Computed values

a-SiO2 with an OH site density of 4.1 sites/nm², tris(acetylacetonato)ruthenium adsorbed on a full inhibitor layer of acetic acid (bound by AcOH + OH* → C2H3O2* + H2O; 3.4 per nm²), less one molecule per cell,, 1.45 nm² surface unit cell
functional: transition-state theory on rev-vdW-DF2//r2SCAN+rVV10
remark: not checked against measurements; crowded by its periodic images; one patch of a glass that a learned potential made; the slab has a lower form; with estimated vibrations
Arrhenius activation energy of molecular desorption (250 °C): 0.91 eV
log10 of the rate constant of molecular desorption in s⁻¹ (150 °C): 8.4
log10 of the rate constant of molecular desorption in s⁻¹ (250 °C): 10.5
log10 of the rate constant of molecular desorption in s⁻¹ (350 °C): 11.9